Computed values

α-cristobalite SiO2(101) with 4.9 NH2 per nm², etch step (*O)3SiF + HF(g) + HF(g) → (*O)2SiF2 + *OH + HF(g) (HF breaking the Si-O back bond, with a second HF as the proton's relay), 1.63 nm² cell by r2SCAN+rVV10 (remark: not checked against measurements; a better way to the gas may need less; the surface is metastable, as it has a lower form) => desorption energy of the gaseous product 0.61 eV